Computed values

crystal	symmetry	system	method	remark	result
monoclinic HfO$_2$	#14	Co substituting for Hf, net magnetization 4 μB (q = -1), 3 μB (q = -2)	HSE	such barriers missed their lab check, and real ones can be far lower	Marcus barrier for electron capture in charge state -1 1.71 eV
beta-Si3N4	P63/m	Si on N's site next to a vacancy of N, on the N site with 3 Si neighbours at a mean 1.73 Å and the N site with 3 Si neighbours at a mean 1.74 Å, net spin 1 μB at charge +1 and 0 μB at charge 0, in a metastable form at charge 0	DD-r²SCAN	such barriers missed their lab check, and real ones can be far lower	Marcus barrier for hole capture in charge state 0 0.68 eV
Si	-	Y in an interstitial position, net magnetization 2 μB (q = +1), 3 μB (q = 0)	r²SCAN	the spin is unsure; such barriers missed their lab check, and real ones can be far lower	Marcus barrier for electron capture in charge state +1 0.07 eV; Marcus barrier for hole capture in charge state 0 1.76 eV
alpha-quartz SiO$_2$	-	H–Mg complex ($\mathrm{H_{i}}$–$\mathrm{Mg_{Si}}$), spin-polarized, total moment 0 μB at charge state +1 and 1 μB at charge state 0, not the lowest-energy structure but a metastable one at charge state 0	DD-r²SCAN	it has rearranged away from the named sites; a lower electronic state was found; one vibration describes it poorly; such barriers missed their lab check, and real ones can be far lower	Marcus barrier for electron capture in charge state +1 0.36 eV; classical h⁺ capture barrier (CCD curve crossing, q$_{initial}$ = 0) 0.28 eV; Marcus barrier for hole capture in charge state 0 0.17 eV